| compound | symmetry | case | theory | remark | Fermi contact term for ⁶⁹Ga [MHz] | dipolar hyperfine coupling T(⁶⁹Ga) (A∥ = A_iso + 2T) [MHz] |
|---|---|---|---|---|---|---|
| wurtzite GaN | P63mc | Al on Ga's site next to Mg on Ga's site, charge 0, spin 1/2, about C1 symmetry, nucleus: Ga with 4 N at 1.90 to 1.96 Å, 1.9 Å from the atom with the most spin | DD-PBE0 on HSE06 geometries | may not be the lowest state of this charge; not fully relaxed; the cell is far too small for this state; the isotropic part lacks core polarization | -31.6 | 1.04 |
| β-Ga2O3 | C2/m | Zn substitutional on Ga paired with an interstitial Li atom, charge +2, spin 1, on the Ga site with 4 O at a mean 1.84 Å, about Cs symmetry, nucleus: Ga with 4 O at 1.82 to 1.89 Å, 1.89 Å from the atom with the most spin, mean of 2 alike | PBEsol on HSE06 geometries | the isotropic part lacks core polarization | -33.1 | 0.51 |